Computed values

Compound & Symmetry & Theory & Lowest optical phonon at the zone centre (negative if imaginary) [cm⁻¹] \\
\hline
MgPd$_5$Hg$_2$ & #139 & PET-MAD-S 1.6 (machine-learned potential) & 85.43 \\